According to r²SCAN+rVV10, Ag1 Bi1 S4 Sb1 in Imma has a formation energy of -0.24 eV/atom.
According to r²SCAN+rVV10, Cl5 F1 Rb2 Ti1 in I4mm has an energy above hull of 17 meV/atom, a cohesive energy of 3.97 eV/atom and a density of 2.97 g/cm³.